DFT results

With GFN1-xTB (tight binding), we obtain for TaW3S8 [Pmm2] (remark: without LO-TO splitting) a highest Γ-point phonon frequency of 446 1/cm.
Calculations on ScHf3Al12 [#99] with SevenNet-l3i5 (machine-learned potential) yield a wavenumber of the lowest-lying optical phonon at the Brillouin zone centre (negative if imaginary) of 38.64 1/cm.
With SevenNet-l3i5 (machine-learned potential), we obtain for Ba2HfZrO6 [Fm-3m] (-1% biaxial strain in the (001) plane) a volume per atom of 15 Å^3/atom.
With r²SCAN+D3(BJ)-ATM, we obtain for ordered In0.25Ga0.75Te0.5Se0.5 [#156] (+1% axial strain in the [0001] direction) a computed minimum vertical band gap of 0.597 eV.
With WC, we obtain for NiCu4 [R-3m] (+2.4% uniaxial strain along [0001]) an electronic density of states near the Fermi level (within about 0.2 eV) of 0.473 states/eV per atom.
Calculations on ordered In0.75Ga0.25P0.75As0.25 [#25] with DFT (PBEsol) yield a formation enthalpy of -0.2 eV atom⁻¹.
Calculations on Mo3Cr2FeB [Fd-3m] with DFT (PBE) yield an a-axis length of 11.25 Å.
With DFT (r2SCAN), we obtain for TeMoO6 [#99] (lattice parameters set to WMoO6 values) (remark: without LO-TO splitting) a highest Γ-point phonon frequency of 982 1/cm.
Calculations on Sc2Ge2Te5 [P-3m1] with DFT (LDA) yield a computed minimum vertical band gap of 0.647 eV.
With PBE0, we obtain for NaYZr2O6 [#8] (lattice parameters set to NaLaZr2O6 values) a computed bandgap energy of 5.6 eV.
With GLLB-SC, we obtain for ordered Sn0.5Ge0.5O [#36] a harmonic mean of the directional hole effective masses of 0.997 m₀.
Calculations on ordered GaAs0.2Sb0.8 [#160] with WC yield a volume per atom of 28 Å^3/atom.